First-principles data

hydroxylated α-cristobalite SiO2(101) (4.9 OH/nm², single silanols), etch step (*O)3SiF + H2O(g) + H2O(g) → (*O)2SiF(OH) + *OH + H2O(g) (H2O breaking the Si-O back bond, with a second H2O as the proton's relay), 1.63 nm² surface cell by HSE06-D3(BJ)//r²SCAN+rVV10 with a CCSD(T) cluster correction (remark: not checked against measurements) => co-adsorption energy of both molecules before reaction (negative if bound) -1.09 eV, reaction energy (from the separated reactants to the separated products) 0.42 eV, reaction energy (from the separated reactants to the adsorbed products, before desorption) 0.03 eV
N DB (two Si backbonds) + H near the Si3N4/Si(001) interface, a-Si3N4 side of interface 2, d = 1.4 Å by DFT-HSE06 (remark: one site in one model; a lower structure may be missing; not checked against measurements) => binding energy (positive if bound) relative to interstitial H 4.3 Å into the amorphous Si3N4 (Fermi level at the VBM of Si) 1.76 eV, binding energy (positive if bound) relative to interstitial H 4.3 Å into the amorphous Si3N4 (Fermi level at mid-gap of Si) 1.76 eV, binding energy (positive if bound) relative to interstitial H 4.3 Å into the amorphous Si3N4 (Fermi level at the CBM of Si) 1.59 eV
Si adatom on free-standing monolayer 2H-MoTe2 by rev-vdW-DF2 (remark: the same atoms are lower as another defect; not checked against measurements) => binding energy of the free neutral atom to the sheet (positive if bound) 1.37 eV
gaseous Hf(NMe2)2(OiPr)2 by PBE0-D3(BJ) => dipole moment 0.25 D, HOMO energy -5.71 eV, calculated HOMO-LUMO gap 5.42 eV, zero-point energy 939.7 kJ/mol, standard entropy at 298 K 695 J/(mol K), harmonic wavenumber of the strongest infrared band 2964 cm-1
Rh (space group Fm-3m), compressive loading in the [111] direction, uniaxial stress state by DFT-r2SCAN (remark: run without spin, though a magnetic state lies lower at the highest stress; past the first instability in r2SCAN) => distance between the Rh-Rh neighbours that the load stretches most (at 12% compressive strain) 2.810 Å, distance between the Rh-Rh neighbours that the load stretches most (at 14% compressive strain) 2.852 Å, distance between the Rh-Rh neighbours that the load stretches most (at 15% compressive strain) 2.881 Å, distance between the Rh-Rh neighbours that the load stretches most (at 15.5% compressive strain) 2.895 Å, distance between the Rh-Rh neighbours that the load stretches most (at 16% compressive strain) 2.910 Å, distance between the Rh-Rh neighbours that the load stretches most (at 16.5% compressive strain) 2.927 Å
Mn→Al substitution (Mn in place of Al) at the Σ3 (112)[1-10] symmetric tilt GB in CsCl-structure NiAl, one solute per 0.80 nm² of GB, occupying the Al site that is most compressed by DFT-r2SCAN (remark: not checked against measurements) => segregation energy from a substitutional site in bulk NiAl (negative if bound) 0.00 eV
exchange reaction MoF6(g) + Al(C2H5)3(g) → Mo(C2H5)F5(g) + Al(C2H5)2F(g) by ωB97M-V//ωB97X-D3(BJ) => Eckart tunneling factor at the highest transition state (100 °C) 1, Eckart tunneling factor at the highest transition state (200 °C) 1, Eckart tunneling factor at the highest transition state (300 °C) 1, Eckart tunneling factor at the highest transition state (400 °C) 1
TiSi2 (space group Fddd), aluminum incorporated on the silicon sublattice by PBEsol on r²SCAN geometries (remark: not checked against measurements) => solution energy (against bulk Al and bulk Si) 0.62 eV